Simulation summary

DFT (LDA) run on Rb6ClBr5 [C2/m] finished: calculated band gap = 3.7 eV
MACE-MPA-0 (machine-learned potential) run on monoclinic Y2GeSiO7 [No. 8] (remark: without LO-TO splitting) finished: highest phonon wavenumber at q = 0 (without LO–TO splitting) = 957 cm⁻¹
PBE+D3(BJ) run on LiAlI4 [P-4m2] finished: formation energy per atom = -0.9 eV atom⁻¹
PBE+D3(BJ) run on monoclinic ordered MoSe1.25Te0.75 [No. 6], biaxially strained by -1% in the (001) plane finished: distance from molybdenum to the furthest atom in its first coordination sphere = 2.706 Å, lattice strain perpendicular to the (001) planes = 0.480 %
DFT (r2SCAN) run on cubic WMn [No. 221] (remark: not the ground state; doubtful: it includes the strain energy of another functional's geometry) finished: formation energy per atom = 0.3 eV atom⁻¹
DFT (r2SCAN) run on Zn5SeTe4 [Imm2], +2.25% biaxial strain in the (001) plane, other dimensions held finished: elastic strain energy = 9.246 meV atom⁻¹, average in-plane stress (σxx + σyy)/2 (tensile > 0) = 2.365 GPa
DFT-PBEsol run on cubic K6NBr3 [No. 225] finished: volume = 38 Å³/atom
DFT-PBE run on trigonal ordered W0.5Mo0.5N [No. 164] finished: softest optical mode frequency at q = 0 (negative if unstable) = 132.3 cm⁻¹
HSE06@PBE run on tetragonal ordered Cd0.5Zn0.5S [No. 115], lattice fixed to that of CdZnSe2 finished: calculated smallest direct gap = 2.017 eV
AM05 run on rhombohedral CoCu5Sn6 [No. 148], biaxially strained by +3% in the (0001) plane finished: D(E) averaged from about 0.4 eV below to about 0.4 eV above EF = 0.519 states/eV per atom
DFT-PBEsol run on tetragonal ordered Ga0.5In0.5N [No. 129] (remark: doubtful: it includes the strain energy of another functional's geometry) finished: formation energy per atom = 0.1 eV atom⁻¹
GW (G₀W₀@PBE) run on 3C-carborundum [No. 216], biaxially strained by -1.5% in the (111) plane finished: calculated band gap = 2.1 eV [observed: unstrained SiC (3C, F-43m): band gap = 2.23 eV (298 K, indirect)]
PW91 run on trigonal lithium hexafluorostannate (Li2SnF6) [No. 162], +1% strain along [11-20], no Poisson relaxation (remark: doubtful) finished: hole effective mass (harmonic mean over directions) = 2.622 m₀
revPBE run on orthorhombic W3Ge2Si4 [No. 42] finished: calculated band gap = 0.0 eV
DFT-PBE run on monoclinic AgInCuSn [No. 6], at 2 GPa finished: a-axis length = 5.693 Å, b lattice parameter = 4.207 Å, c lattice constant = 6.839 Å, crystallographic density Dx = 8.243 g/cm3, average nearest-neighbor distance = 2.700 Å, shortest Sn–neighbor distance in the first coordination shell = 2.603 Å
MACE-MPA-0 (machine-learned potential) run on tetragonal ordered CdZr0.5Hf0.5O3 [No. 123] finished: formation energy per atom = -2.3 eV atom⁻¹
MACE-MPA-0 (machine-learned potential) run on monoclinic ordered LuGa0.5Al0.5O3 [No. 8] finished: bulk elastic modulus = 139 GPa
DFT-PBE run on cubic cobalt metal (Co) [No. 225] (remark: doubtful) finished: bulk elastic modulus = 214 GPa [observed: bulk modulus = 187 GPa (fcc)]
WC run on trigonal HfMoN2 [No. 164], P-3m1-type order, 25% pairs of dissimilar atoms (remark: doubtful: it includes the strain energy of another functional's geometry) finished: energy relative to the ordered P3m1 structure = -12.51 meV atom⁻¹
PET-OMat-S (machine-learned potential) run on tetragonal Rb6BiAs [No. 123], at 6 GPa finished: volume = 33 Å³/atom
DFT-PBEsol run on CuPt-ordered In2PAs [R3m] finished: formation energy per atom = -0.2 eV atom⁻¹
PBE+D3(BJ) run on monoclinic SnSSe [No. 12], +1% [010] uniaxial strain finished: distance from selenium to the furthest atom in its first coordination sphere = 2.710 Å, average lateral strain = -0.310 %
hybrid DFT (HSE06) run on TiSeTe, sheet finished: calculated smallest direct gap = 1.439 eV
DFT (r2SCAN) run on cubic indium metal (In) [No. 229], at 1 GPa finished: D(E) averaged from about 0.4 eV below to about 0.4 eV above EF = 0.437 states/eV per atom, relative enthalpy ΔH vs. the Pm-3m polymorph = -23.97 meV atom⁻¹
DFT-PBE run on trigonal ordered Sn0.5Si0.5Pb2 [No. 156] finished: volume = 38 Å³/atom
PET-OMAD-S (machine-learned potential) run on tetragonal La2Pt3Pd3 [No. 115] finished: softest optical mode frequency at q = 0 (negative if unstable) = 28.83 cm⁻¹
DFT-PBEsol run on tetragonal Cs4LiFeBr8 [No. 123] finished: volume = 43 Å³/atom
PBE+SOC run on TiSnS4, sheet, lattice fixed to that of TiSnSe4 finished: conduction band minimum below the vacuum level = 6.3 eV
DFT (LDA) run on Al4P3As [Pmm2] finished: transverse sound velocity vt of the polycrystalline aggregate = 4.056 km s⁻¹, Debye characteristic temperature from elastic data = 489.6 K
DFT-PBEsol run on trigonal CsRbZrF6 [No. 164], -0.75% [1-100] uniaxial strain finished: elastic strain energy = 0.175 meV atom⁻¹, tension-positive uniaxial stress = -0.229 GPa
DFT (LDA) run on antiperovskite ErRh3C (remark: doubtful) finished: D(E) averaged from about 0.2 eV below to about 0.2 eV above EF = 2.007 states/eV per atom, spin polarization near EF = -84.72 %
PET-OMAD-S (machine-learned potential) run on Sb3As [R-3m], +3% biaxial strain in the (0001) plane, other dimensions held (remark: without LO-TO splitting) finished: highest phonon wavenumber at q = 0 (without LO–TO splitting) = 159 cm⁻¹